Calculated properties

Calculations on monoclinic (P21/c) ZrO2 with N on 1.56% of the anion sites and Cl on 1.56% of the anion sites (stress-free, Zr32O62NCl cell) with r²SCAN+rVV10 yield a mean Born effective charge of Zr of 5.29 e, a mean Born effective charge of O of -2.66 e, a mean Born effective charge of N of -3.29 e and a mean Born effective charge of Cl of -1.23 e.